Boron on the carbon site next to boron on the carbon site (B(C)–B(C)) in 4H-SiC (4H polytype, charge +1, spin 1/2, on the quasi-cubic site of C and the quasi-cubic site of C, about C1 symmetry, nucleus: B with 4 Si at 1.94 to 2.12 Å, part of the defect and with the most spin) was studied in HSE06 (remark: probably depends on the cell's size), where its quadrupole coupling eQVzz/h of ¹¹B equals 2.67 MHz, its field-gradient asymmetry η equals 0.58, its net spin on the atom (in its Voronoi cell) equals 0.143 electrons, its net s spin on the atom (in its PAW sphere) equals 0.005 electrons and its net p spin on the atom (in its PAW sphere) equals 0.084 electrons. Within HSE06, boron on the silicon site next to a hydrogen interstitial (B(Si)–H(i)) in α-quartz SiO2 (charge +1, spin 1/2, about C1 symmetry, nucleus: B with 4 O at 1.37 to 1.60 Å, part of the defect, 1.48 Å from the atom with the most spin) (remark: HSE06, which gave the structure, may spread the hole too far) is found to have a quadrupole coupling eQVzz/h of ¹¹B of -1.64 MHz, a field-gradient asymmetry η of 0.60, a net spin on the atom (in its Voronoi cell) of -0.018 electrons, a net s spin on the atom (in its PAW sphere) of -0.005 electrons and a net p spin on the atom (in its PAW sphere) of -0.014 electrons. Within HSE06, substitutional boron next to substitutional platinum (B(Si)–Pt(Si)) in Si (charge 0, spin 1/2, about C3v symmetry, nucleus: B with 3 Si at 2.06 to 2.07 Å and 1 Pt at 2.16 Å, part of the defect and with the most spin) is found to have a quadrupole coupling eQVzz/h of ¹¹B of 0.35 MHz, a field-gradient asymmetry η of 0.00, a net spin on the atom (in its Voronoi cell) of 0.274 electrons, a net s spin on the atom (in its PAW sphere) of 0.011 electrons and a net p spin on the atom (in its PAW sphere) of 0.132 electrons. Within HSE06, boron on the germanium site next to a missing silicon atom (B(Ge)–v(Si)) in zinc blende Si0.5Ge0.5 (an ordered alloy, charge 0, spin 1/2, about Cs symmetry, nucleus: B with 3 Si at 2.03 Å, part of the defect, 4.38 Å from the atom with the most spin) is found to have a quadrupole coupling eQVzz/h of ¹¹B of 4.02 MHz, a field-gradient asymmetry η of 0.01, a net spin on the atom (in its Voronoi cell) of 0.000 electrons and a net p spin on the atom (in its PAW sphere) of 0.001 electrons. A missing nitrogen atom next to a hydrogen interstitial (v(N)–H(i)) in h-BN (at the measured lattice, charge -1, spin 1/2, about Cs symmetry, nucleus: B with 3 N at 1.44 to 1.47 Å, 2.67 Å from the atom with the most spin, mean of 2 alike) was studied in r2SCAN on HSE06 geometries, where its quadrupole coupling eQVzz/h of ¹¹B equals 3.60 MHz and its net spin on the atom (in its Voronoi cell) equals 0.015 electrons. B on Ga's site next to interstitial N in wurtzite GaN (space group P63mc) (charge 0, spin 1/2, about Cs symmetry, nucleus: B with 4 N at 1.50 to 1.65 Å, part of the defect, 1.5 Å from the atom with the most spin) was studied in r2SCAN on HSE06 geometries, where its quadrupole coupling eQVzz/h of ¹¹B equals -0.56 MHz and its net spin on the atom (in its Voronoi cell) equals -0.004 electrons. Within HSE06, boron on the aluminum site (B(Al)) in AlN (charge +1, spin 1/2, about Cs symmetry, nucleus: B with 3 N at 1.53 Å, part of the defect, 2.7 Å from the atom with the most spin) is found to have a quadrupole coupling eQVzz/h of ¹¹B of 3.72 MHz, a field-gradient asymmetry η of 0.00, a net spin on the atom (in its Voronoi cell) of 0.002 electrons and a net p spin on the atom (in its PAW sphere) of -0.005 electrons. Within HSE06, boron on the silicon site next to carbon on the nitrogen site (B(Si)–C(N)) in beta-Si3N4 (charge -1, spin 1/2, on the N site with 3 Si at a mean 1.73 Å, about Cs symmetry, nucleus: B with 3 N at 1.62 Å and 1 C at 1.64 Å, part of the defect, 1.64 Å from the atom with the most spin) is found to have a quadrupole coupling eQVzz/h of ¹¹B of -1.12 MHz, a field-gradient asymmetry η of 0.13, a net spin on the atom (in its Voronoi cell) of -0.003 electrons, a net s spin on the atom (in its PAW sphere) of -0.005 electrons and a net p spin on the atom (in its PAW sphere) of -0.014 electrons. Within PBEsol on HSE06 geometries, interstitial B in monoclinic HfO2 (space group P21/c) (charge +2, spin 1/2, about C1 symmetry, nucleus: B with 3 O at 1.44 to 1.48 Å and 3 Hf at 2.60 to 2.71 Å, part of the defect and with the most spin) (remark: this charge is never the stable one; the sign means little, as η is near 1) is found to have a quadrupole coupling eQVzz/h of ¹¹B of -0.36 MHz.